{"compound": "Sr2AuCu", "space_group": "P21/m, #11", "method": "r2SCAN", "formation energy [eV/atom]": -0.44}
{"compound": "Ta3V3CrGa", "space_group": "R3, #146", "method": "MACE-MPA-0 (machine-learned potential)", "formation energy [eV/atom]": -0.05}
{"compound": "Ag6GeSO8", "space_group": "I41/amd, #141", "method": "PBEsol", "formation energy [eV/atom]": -0.76}
{"compound": "Pt6In8Si", "space_group": "R-3, #148", "method": "PBEsol", "formation energy [eV/atom]": -0.48}
{"compound": "SnHgSe2", "space_group": "R3m, #160", "method": "SevenNet-l3i5+D3(BJ) (machine-learned potential)", "formation energy [eV/atom]": -0.16}
{"compound": "Pt7ZnCu", "space_group": "P312, #149", "method": "r2SCAN", "formation energy [eV/atom]": -0.22}
{"compound": "Al2B2P3Sb", "space_group": "R3m, #160", "method": "r2SCAN", "formation energy [eV/atom]": -0.24}
{"compound": "Tl2Cu2HfSe4", "space_group": "C2/m, #12", "method": "PBEsol", "formation energy [eV/atom]": -0.63}